DFT results

## low quartz (silica), germanium–vacancy complex (Ge_Si–V_O), M_tot = 1 μ_B at q = +1, M_tot = 0 μ_B at q = 0, metastable state at q = 0
HISS results
remark: one charge is never the lowest (negative U); such values missed their lab check
E(q = +1, Req of q = 0) − E(q = +1, Req of q = +1): 1.54 eV
HR factor, q = +1, starting at the q = 0 geometry: 44
effective phonon energy ħΩ in charge state +1, along the +1/0 configuration coordinate: 29 meV
E(q = 0, Req of q = +1) − E(q = 0, Req of q = 0): 1.65 eV
HR factor, q = 0, starting at the q = +1 geometry: 45
effective phonon energy ħΩ in charge state 0, along the +1/0 configuration coordinate: 31 meV

## HfO2 [Pca21], Zr on Hf's site next to interstitial O, charge -1, spin 1/2, about C1 symmetry, nucleus: O with 1 O at 2.00 Å, 2 Hf at 2.06 to 2.07 Å and 1 Zr at 2.32 Å, part of the defect, 2.0 Å from the atom with the most spin
HSE06 results
remark: this charge is never the stable one; the electron may be partly the host's own
oxygen-17 hyperfine interaction tensor eigenvalue closest to zero: -28.2 MHz
¹⁷O principal hyperfine coupling constant (middle by magnitude): -28.7 MHz
¹⁷O HFC principal value Aii (greatest in magnitude): -210 MHz
core-polarisation term of the isotropic ¹⁷O HFCC: 51.6 MHz